Task: estimate the ωB97M-V//r²SCAN+rVV10 result for the etch step (*Si)2SiCl2 + Cl2(g) → (*Si)SiCl3 + *SiCl (Cl2 breaking the Si-Si back bond; once the site has reacted with 1 HCl) on Si(100)-(2×1) passivated with one H per dimer atom (two per dimer) (surface area of 1.18 nm² per cell) (remark: not checked against measurements).
Answer: initial-state adsorption energy E_ads (negative values indicate binding) -0.18 eV, energy of the product relative to the separated reactants -2.30 eV and reaction energy from the separated reactants to the product, at the best site found -2.68 eV